Computed values

We ran HSE06 on r²SCAN geometries on an O atom (bonded to 2 In and 1 Ga; 3.17 Å from the defect) at an O vacancy holding one H (charge -1; as H on metal; the missing O was bonded to 2 In and 1 Zn; nearest metals In at 1.8 Å, In at 1.8 Å, Zn at 2.0 Å, Ga at 3.0 Å and Ga at 3.4 Å) in amorphous InGaZnO4 (cooled at 3 K/ps) (remark: such values missed their lab check; a learned potential made the glass; metals trap two of the electrons, and in HSE06 such forms are almost never as stable as charge +1) and found that its ¹⁷O quadrupole coupling constant (C_Q) is 4.72 MHz.